Computed values

We ran DFT-PBEsol on the lead magnesium mercury telluride Pb₃MgHg₂Te₆ [Cmmm] and found that its density of states N(E) averaged over approximately EF ± 0.4 eV is 0.288 states/eV per atom.

We ran HSE12s on Y₈C₂BiPb₃ [Amm2] and found that its density of states N(E) averaged over approximately EF ± 0.4 eV is 0.407 states/eV per atom.

When Au₁₂In₃Sn intermetallic [P4/mmm] is calculated with HSEsol, the density of states N(E) averaged over approximately EF ± 0.4 eV is 0.276 states/eV per atom.

We ran DFT-r2SCAN on VAu₂ intermetallic [Cmcm] (uniaxial [100] strain of -4.5%, laterally clamped) and found that its density of states N(E) averaged over approximately EF ± 0.4 eV is 0.633 states/eV per atom and its largest local spin magnetic moment μ_spin is 2.053 μB.

When the palladium manganese nickel sulfide Pd₆MnNiS₈ [P2/m] is calculated with optB88-vdW, the density of states N(E) averaged over approximately EF ± 0.4 eV is 0.305 states/eV per atom, the spin polarization near the Fermi level is -25.42 % and the largest local spin magnetic moment μ_spin is 3.839 μB.

We ran DFT-PBEsol on Pd₂Au₈InSn intermetallic [P-1] (biaxially strained by -0.75% in the (001) plane) and found that its density of states N(E) averaged over approximately EF ± 0.4 eV is 0.322 states/eV per atom and its mean in-plane stress (negative in compression) is -0.950 GPa.

When the magnesium aluminum niobium carbide MgAl₂Nb₆C₃ [Cm] (Cm ordering, 33% unlike pairs) is calculated with DFT-PBEsol, the density of states N(E) averaged over approximately EF ± 0.4 eV is 0.427 states/eV per atom and the relative energy vs. the Cm ordering with 67% heteroatomic pairs is 4.727 meV atom⁻¹.

When Sc₃As₂Se [P6₃/mmc] (uniaxial [0001] strain of +3%, laterally clamped) is calculated with DFT-PBEsol, the density of states N(E) averaged over approximately EF ± 0.4 eV is 0.334 states/eV per atom, the strain energy Es is 8.400 meV atom⁻¹ and the σ (uniaxial, tension positive) is 4.467 GPa.